Task: estimate the r²SCAN result for an O atom (bonded to 2 Ga and 1 Zn; 2.73 Å from the defect) at an O vacancy (charge +2; the missing O was bonded to 1 In, 1 Ga and 1 Zn; nearest metals Zn at 1.7 Å, In at 2.3 Å, Ga at 2.3 Å, Ga at 3.3 Å and Zn at 3.5 Å) in low-density amorphous InGaZnO4 (4.75 g/cm³) (remark: not checked against measurements; a learned potential made the glass; without the cell's charged background, about 0.2 eV higher per unit of positive charge; with the core hole its sign may differ).
Answer: initial-state O 1s binding-energy shift (relative to its element's mean in the defect-free film) 0.40 eV and initial-state O 1s binding-energy shift (relative to the same atom without the defect) 0.20 eV

Task: estimate the r²SCAN result for an O atom (bonded to 1 In and 2 Ga; 3.00 Å from the defect) at an O vacancy holding one H (charge +1; as H on metal; the missing O was bonded to 1 In and 2 Ga; nearest metals Ga at 1.8 Å, Ga at 2.2 Å, In at 2.5 Å, Ga at 2.8 Å and In at 3.6 Å) in amorphous InGaO_x (In/Ga = 1/1) (remark: not checked against measurements; a learned potential made the glass; without the cell's charged background, about 0.2 eV higher per unit of positive charge; with the core hole its sign may differ).
Answer: initial-state O 1s binding-energy shift (relative to its element's mean in the defect-free film) -0.14 eV and initial-state O 1s binding-energy shift (relative to the same atom without the defect) -0.12 eV